First-principles data

| compound | symmetry | case | functional | result |
|---|---|---|---|---|
| HfTa2TeO10 | I-4m2 | - | HSE06 | computed minimum direct band gap 2.75 eV; D_calc 7.19 g/cm³; energy relative to competing phases 50 meV per atom |
| Co4 Cr2 O9 | Pbcn | (100) surface plane | r2SCAN | surface energy 1.54 J/m^2 |